HISS gives a near-interface Ge vacancy in GeO2/Ge(001) (0.9 Å into the Ge from interface 1, at a site bonded to 2 Ge + 2 O) (remark: one site in one model; one charge is only metastable; the defect moves or rebonds away from this site; includes a wider rearrangement of the stack; not converged with the cell's size; the same calculation in HSE06 missed its lab check) a (0/-2) charge transition level above the Ge VBM of 1.03 eV, a (-2/-4) charge transition level above the Ge VBM of 1.19 eV and a (-3/-4) charge transition level above the Ge VBM of 1.18 eV.